Computed values

compound; case; functional; remark; log10 of the net rate per site in s⁻¹ at 150 °C, ignoring competing reactions; log10 of the net rate per site in s⁻¹ at 250 °C, ignoring competing reactions; log10 of the net rate per site in s⁻¹ at 350 °C, ignoring competing reactions
OH-terminated amorphous SiO2 (4.1 OH nm⁻²); "reaction [C4H10O2Si]H* + HfCl4 → [C4H10O2Si]HfCl3* + HCl at a full inhibitor layer of butyltrihydroxysilane (bound by Si(nBu)(OH)3 + H* → SiC4H11O2* + H2O; 2.8 per nm²), less one molecule per cell,, 1.45 nm² cell, gas at 10 Pa"; transition-state theory on HSE06-D3(BJ)//r²SCAN+rVV10; "not checked against measurements; one patch of a glass that a learned potential made; the slab has a lower form; with estimated vibrations"; 3.4; 4.1; 4.1